{"compound": "La2ScAlO6", "space_group": "P4/mmm", "method": "MACE-MPA-0 (machine-learned potential)", "minimum optical phonon frequency ω_min at the Γ point (imaginary modes negative) [cm⁻¹]": -193.3}
{"compound": "SrHg4S5", "space_group": "R-3m", "method": "PET-OMAD-S (machine-learned potential)", "minimum optical phonon frequency ω_min at the Γ point (imaginary modes negative) [cm⁻¹]": -127.1}